Simulation summary

[GGA-PBEsol] CsNdS2 (space group P63/mmc), at 3 GPa: change in volume = -6.168 %
[LDA] Ni2Ge (space group Pmmn): computed band gap = 0.0 eV
[GGA-PBEsol] VNb2Rh3 (space group P4/mmm): formation energy = -0.4 eV/atom
[r²SCAN] SrCa2Sb2 (space group P-3m1): lowest optical phonon at the zone centre (negative if imaginary) = 74.99 cm⁻¹, mean lattice thermal conductivity at 300 K = 2.766 W/(m K), lattice thermal conductivity across the c axis at 300 K = 2.646 W/(m K), lattice thermal conductivity along the c axis at 300 K = 3.007 W/(m K), mean lattice thermal conductivity at 300 K with a single isotope of each element = 2.783 W/(m K)